First-principles data

crystal, symmetry, case, method, result, experiment
fluorite-type cobalt disilicide, -, "(110) slab, 9.5 Å thick", WC, vacuum work function 4.96 eV, CoSi2 (Fm-3m): work function = 4.4 eV
As₃GaIn₂, "Imm2, orthorhombic", "(100) slab, 8.4 Å thick", GGA-PBEsol, average nearest-neighbour interatomic distance 2.514 Å; vertical distance between the film's topmost and bottommost nuclei 6.902 Å; minimum nearest-neighbour distance 2.443 Å, -